First-principles data

RbKOsO2F4 [Cm, No. 8], at 12 GPa by r2SCAN meta-GGA => volume 12.7 Å³/atom
Zr2V2B3 [C2/m] by DFT (PBEsol) => density of states within about 0.2 eV of the Fermi energy 0.659 states/eV per atom
NbCo2Al5 [I4/mmm, No. 139] by PET-OMat-S (machine-learned potential) => volume 13.9 Å³/atom
ordered MgSe0.8Te0.2 [I4/mmm, No. 139] by MACE-MPA-0 (machine-learned potential) => bulk modulus B 57 GPa
IrCr2SbO8 [Cmmm, No. 65], -0.75% [001] uniaxial strain by r2SCAN meta-GGA (remark: doubtful) => volume 10.5 Å³/atom
CuAgZnBr4 [P1, No. 1], 50% unlike-species pairs, P1 ordering by r²SCANh (remark: doubtful: it includes the strain energy of another functional's geometry) => energy relative to the P222 ordering 21.06 meV/atom
MoSnPt3Se10 [P3m1] by r2SCAN meta-GGA => density of states within about 0.4 eV of the Fermi energy 0.240 states/eV per atom
Mo3VS8 [P-6m2, No. 187], at 3 GPa by rev-vdW-DF2 => unit-cell parameter a 3.139 Å, c-axis length 23.50 Å, ρ_calc 4.927 g/cc, avg. NN distance rNN 2.383 Å, shortest V–neighbor distance in the first coordination shell 2.337 Å, maximum distance from V to its first-shell neighbors 2.337 Å
Ag2B2S2TeSe [C2, No. 5] by r2SCAN meta-GGA => effective mass of electrons 0.33 m_0
Ru3Ni [P4/mmm, No. 123] by DFT (PBEsol) => bulk modulus B 308 GPa
Ti3Fe4Ga [P4/mmm, No. 123] by AM05 => 589 nm reflectivity 60.61 %, RI at 589 nm 4.611, k (589 nm) 3.917, RI at 193 nm 1.084, k (193 nm) 2.267
NiAs-type IrSn, (11-20)-plane biaxial strain: +0.75% by AM05 => density of states within about 0.2 eV of the Fermi energy 0.395 states/eV per atom, ⟨vF⟩ 7.732 10⁵ m/s
MoTa2Se4 [C2/m, No. 12] by BLYP => density of states within about 0.2 eV of the Fermi energy 0.550 states/eV per atom
ordered ScP0.5As0.5 [R-3m, No. 166] by RPA@r²SCAN => formation energy from the elements -1.55 eV per atom
Pt2In [P6_3/mmc, No. 194], at 15 GPa by PET-MAD-S 1.6 (machine-learned potential) => volume 15.8 Å³/atom
CdTiN2 [P3m1, No. 156], in the unit cell of ZnTiN2 by TASK => directionally averaged hole effective mass (harmonic mean) 0.419 m_0
In7Bi3As2Sb2 [R3m] by DFT (PBEsol) => volume 34.1 Å³/atom
simple cubic Bi [Pm-3m, No. 221] by DFT (PBEsol) => density of states within about 0.2 eV of the Fermi energy 0.538 states/eV per atom, ⟨vF⟩ 17.16 10⁵ m/s
WV3O8 [P2/m, No. 10], under +3.6% shear between [010] and [001] by DFT (PBEsol) => avg. NN distance rNN 1.905 Å, shortest W–neighbor distance in the first coordination shell 1.915 Å, maximum distance from W to its first-shell neighbors 2.008 Å
Hf2ZrSn2Se10 [P-3m1, No. 164], (0001)-plane biaxial strain: -1% by HSE06+D3 => volume 25.7 Å³/atom
Ti3V2N4 [C2/m, No. 12] by HSE06 hybrid DFT => density of states within about 0.2 eV of the Fermi energy 0.172 states/eV per atom
La3Zn4Sn2 [C2/m, No. 12] by r2SCAN meta-GGA => formation energy from the elements -0.63 eV per atom
TiMnCoSn [F-43m, No. 216] by HISS => lowest optical phonon frequency at Γ (imaginary shown as negative) 242.4 1/cm
RbK2Cu3Sb2 [R-3m, No. 166] by r2SCAN meta-GGA (remark: doubtful) => effective mass of electrons 0.37 m_0